{"formula": "substitutional Sb at the Ti site 0.6 Å below the Si/Ti-terminated C54-TiSi2(131) surface", "case": "axes a < b < c, Sb relaxes off the site", "xc": "BEEF-vdW on rescaled rev-vdW-DF2 geometries", "remark": "the same calculation in rev-vdW-DF2 missed its lab check on pure metals", "substitution energy (Sb taken from gaseous SbH3 minus 3/2 H2, Ti returned to solid Ti) [eV]": 0.75, "segregation energy (from the like site 4.6 Å deep, negative if this site is favored) [eV]": -2.61}
{"formula": "substitutional Ir impurity at a lattice site 2.3 Å beneath the (111) surface of Pt", "xc": "rev-vdW-DF2", "remark": "this method missed its lab check on pure metals", "substitution energy (Ir taken from solid Ir, Pt returned to solid Pt) [eV]": 0.24, "segregation energy (from the like site 4.6 Å deep, negative if this site is favored) [eV]": 0.04}
{"formula": "Mg-substituted hexagonal MoSi2(10-11) (one Mo site, 1.7 Å below the Si-terminated surface)", "case": "Mg relaxes off the site", "xc": "r2SCAN+rVV10 on rescaled rev-vdW-DF2 geometries", "remark": "the same calculation in rev-vdW-DF2 missed its lab check on pure metals", "substitution energy (Mg taken from solid Mg, Mo returned to solid Mo) [eV]": 1.53, "segregation energy (from the like site 4.6 Å deep, negative if this site is favored) [eV]": -1.30}
{"formula": "one Zr atom replacing one Al atom 5.4 Å under the Al-terminated (110) face of Al3Ti", "xc": "BEEF-vdW on rescaled rev-vdW-DF2 geometries", "remark": "the same calculation in rev-vdW-DF2 missed its lab check on pure metals", "substitution energy (Zr taken from solid Zr, Al returned to solid Al) [eV]": 1.25}
{"formula": "Cu-site La in amorphous Cu50Zr50", "case": "mean over sites", "xc": "PBEsol on r2SCAN geometries", "remark": "not checked against measurements; a learned potential made the glass", "substitution energy (against bulk La and bulk Cu) [eV]": 1.59}
{"formula": "H in place of one Mo atom 4.6 Å below the Mo(100) surface", "case": "H sits at the side of the vacancy, whose formation is included", "xc": "BEEF-vdW on rescaled rev-vdW-DF2 geometries", "remark": "the same calculation in rev-vdW-DF2 missed its lab check on pure metals", "substitution energy (H taken from gaseous ½ H2, Mo returned to solid Mo) [eV]": 3.12}
{"formula": "one Mg atom replacing one Al atom 5.7 Å under the Al-terminated (100) face of NiAl", "xc": "r2SCAN+rVV10 on rescaled rev-vdW-DF2 geometries", "remark": "the same calculation in rev-vdW-DF2 missed its lab check on pure metals; the clean slab may be magnetic", "substitution energy (Mg taken from solid Mg, Al returned to solid Al) [eV]": 1.07}
{"formula": "W-site Ta in amorphous Ni55W45", "case": "mean over sites", "xc": "r²SCAN", "remark": "not checked against measurements; a learned potential made the glass; only 1 site gave a value", "substitution energy (against bulk Ta and bulk W) [eV]": -0.62}
{"formula": "one indium atom incorporated on the aluminum sublattice of RuAl at 4.2 Å below the Al/Ru-terminated (110) face", "xc": "RPBE on rescaled rev-vdW-DF2 geometries", "remark": "the same calculation in rev-vdW-DF2 missed its lab check on pure metals", "substitution energy (In taken from gaseous InH3 minus 3/2 H2, Al returned to solid Al) [eV]": 0.43}
{"formula": "substitutional H impurity at a lattice site 2.3 Å beneath the (10-11) surface of Ru", "case": "H sits at the side of the vacancy, whose formation is included", "xc": "rev-vdW-DF2", "remark": "this method missed its lab check on pure metals", "substitution energy (H taken from gaseous ½ H2, Ru returned to solid Ru) [eV]": 2.61, "segregation energy (from the like site 4.4 Å deep, negative if this site is favored) [eV]": 0.01}
{"formula": "Nb in place of one Ni atom 3.4 Å below the ferromagnetic Ni(100) surface", "xc": "r2SCAN+rVV10 on rescaled rev-vdW-DF2 geometries", "remark": "the same calculation in rev-vdW-DF2 missed its lab check on pure metals", "substitution energy (Nb taken from solid Nb, Ni returned to ferromagnetic solid Ni) [eV]": -0.28, "segregation energy (from the like site 5.2 Å deep, negative if this site is favored) [eV]": 0.09}
{"formula": "amorphous Ta50N32O18 with one Ta atom replaced by V", "case": "mean over sites", "xc": "r²SCAN", "remark": "not checked against measurements; a learned potential made the glass", "substitution energy (against bulk V and bulk Ta) [eV]": -0.41}
{"formula": "substitutional Zr impurity at a lattice site 1.9 Å beneath the (100) surface of Pd", "xc": "RPBE on rescaled rev-vdW-DF2 geometries", "remark": "the same calculation in rev-vdW-DF2 missed its lab check on pure metals", "substitution energy (Zr taken from solid Zr, Pd returned to solid Pd) [eV]": -4.08, "segregation energy (from the like site 3.9 Å deep, negative if this site is favored) [eV]": -0.25}
{"formula": "H in place of one Si atom 2.7 Å below the Si-terminated IrSi(011) surface", "case": "axes b < a < c", "xc": "BEEF-vdW on rescaled rev-vdW-DF2 geometries", "remark": "the same calculation in rev-vdW-DF2 missed its lab check on pure metals", "substitution energy (H taken from gaseous ½ H2, Si returned to solid Si) [eV]": 2.87}
{"formula": "one scandium atom incorporated on the aluminum sublattice of CoAl at 2.1 Å below the Al/Co-terminated (110) face", "xc": "rev-vdW-DF2", "remark": "this method missed its lab check on pure metals", "substitution energy (Sc taken from solid Sc, Al returned to solid Al) [eV]": 0.58, "segregation energy (from the like site 4.1 Å deep, negative if this site is favored) [eV]": -0.04}
{"formula": "substitutional Nb impurity at a lattice site 4.6 Å beneath the (100) surface of W", "xc": "RPBE on rescaled rev-vdW-DF2 geometries", "remark": "the same calculation in rev-vdW-DF2 missed its lab check on pure metals", "substitution energy (Nb taken from solid Nb, W returned to solid W) [eV]": -0.18}
{"formula": "Ta-site In in amorphous Ni50Ta50", "case": "mean over sites", "xc": "RPBE on r2SCAN geometries", "remark": "not checked against measurements; a learned potential made the glass; only 2 sites gave a value", "substitution energy (against bulk In and bulk Ta) [eV]": 0.59}
{"formula": "Ni-site Nb in amorphous Ni55W45", "case": "mean over sites", "xc": "PBEsol on r2SCAN geometries", "remark": "not checked against measurements; a learned potential made the glass", "substitution energy (against bulk Nb and bulk Ni) [eV]": 0.53}
{"formula": "Ta-site Mg in amorphous Ta40W35Si25", "case": "mean over sites", "xc": "RPBE on r2SCAN geometries", "remark": "not checked against measurements; a learned potential made the glass; only 2 sites gave a value", "substitution energy (against bulk Mg and bulk Ta) [eV]": 1.11}
{"formula": "Pt_Ta in ε-TaN(10-11) (N termination, site depth 0.9 Å)", "xc": "RPBE on rescaled rev-vdW-DF2 geometries", "remark": "the same calculation in rev-vdW-DF2 missed its lab check on pure metals; a host atom moved far off its site", "substitution energy (Pt taken from solid Pt, Ta returned to solid Ta) [eV]": 1.89, "segregation energy (from the like site 3.3 Å deep, negative if this site is favored) [eV]": -1.83}
{"formula": "Si-terminated TaSi2(10-12) with one Ta atom 1.2 Å below the surface replaced by H", "case": "H sits at the side of the vacancy, whose formation is included", "xc": "rev-vdW-DF2", "remark": "this method missed its lab check on pure metals; metastable, as the impurity lies lower away from the site", "substitution energy (H taken from gaseous ½ H2, Ta returned to solid Ta) [eV]": 2.52, "segregation energy (from the like site 4.2 Å deep, negative if this site is favored) [eV]": -1.42}
{"formula": "W-substituted TiSi(210) (one Si replaced in the terminating Si/Ti plane)", "case": "axes b < c < a", "xc": "r2SCAN+rVV10 on rescaled rev-vdW-DF2 geometries", "remark": "the same calculation in rev-vdW-DF2 missed its lab check on pure metals", "substitution energy (W taken from solid W, Si returned to solid Si) [eV]": 3.78, "segregation energy (from the like site 5.0 Å deep, negative if this site is favored) [eV]": 0.37}
{"formula": "Ga in place of one Ti atom 2.2 Å below the TiN(100) surface", "xc": "BEEF-vdW on rescaled rev-vdW-DF2 geometries", "remark": "the same calculation in rev-vdW-DF2 missed its lab check on pure metals", "substitution energy (Ga taken from gaseous GaH3 minus 3/2 H2, Ti returned to solid Ti) [eV]": 3.06, "segregation energy (from the like site 4.2 Å deep, negative if this site is favored) [eV]": 0.11}
{"formula": "Ta-site Y in amorphous Ru37Ta37N26", "case": "mean over sites", "xc": "r²SCAN", "remark": "not checked against measurements; a learned potential made the glass; only 2 sites gave a value", "substitution energy (against bulk Y and bulk Ta) [eV]": -0.07}
{"formula": "Si-terminated CoSi2(111) with one Co atom 0.7 Å below the surface replaced by Pd", "xc": "RPBE on rescaled rev-vdW-DF2 geometries", "remark": "the same calculation in rev-vdW-DF2 missed its lab check on pure metals; the thin clean slab is slightly more stable with its upper planes slid", "substitution energy (Pd taken from solid Pd, Co returned to ferromagnetic solid Co) [eV]": 0.07, "segregation energy (from the like site 3.8 Å deep, negative if this site is favored) [eV]": -0.56}
{"formula": "W-site Zn in amorphous W39Si23N38", "case": "mean over sites", "xc": "RPBE on r2SCAN geometries", "remark": "not checked against measurements; a learned potential made the glass", "substitution energy (against bulk Zn and bulk W) [eV]": 0.42}
{"formula": "Sc substituting for one Al atom at a depth of 2.7 Å in Al-terminated γ-TiAl(110)", "case": "indices of the four-atom cell", "xc": "BEEF-vdW on rescaled rev-vdW-DF2 geometries", "remark": "the same calculation in rev-vdW-DF2 missed its lab check on pure metals", "substitution energy (Sc taken from solid Sc, Al returned to solid Al) [eV]": 1.50, "segregation energy (from the like site 5.5 Å deep, negative if this site is favored) [eV]": -0.05}
{"formula": "Zn on Pd's site in amorphous Pd80Si20", "case": "mean over sites", "xc": "PBEsol on r2SCAN geometries", "remark": "not checked against measurements; a learned potential made the glass", "substitution energy (against bulk Zn and bulk Pd) [eV]": -0.14}
{"formula": "Ni-site La in amorphous Ni50Ta50", "case": "mean over sites", "xc": "PBEsol on r2SCAN geometries", "remark": "not checked against measurements; a learned potential made the glass; only 2 sites gave a value", "substitution energy (against bulk La and bulk Ni) [eV]": 3.15}
{"formula": "one S atom filling a single Si vacancy in the uppermost plane of the Ni/Si-terminated NiSi (010) facet", "case": "axes b < a < c", "xc": "rev-vdW-DF2", "remark": "this method missed its lab check on pure metals", "substitution energy (S taken from gaseous H2S minus H2, Si returned to solid Si) [eV]": -0.84, "segregation energy (from the like site 5.0 Å deep, negative if this site is favored) [eV]": -1.65}
{"formula": "Sc in place of one Nb atom 2.2 Å below the Nb(110) surface", "xc": "RPBE on rescaled rev-vdW-DF2 geometries", "remark": "the same calculation in rev-vdW-DF2 missed its lab check on pure metals", "substitution energy (Sc taken from solid Sc, Nb returned to solid Nb) [eV]": 0.72, "segregation energy (from the like site 4.6 Å deep, negative if this site is favored) [eV]": 0.06}
{"formula": "W-site Bi in amorphous WSi2", "case": "mean over sites", "xc": "r²SCAN", "remark": "not checked against measurements; a learned potential made the glass", "substitution energy (against bulk Bi and bulk W) [eV]": 3.97}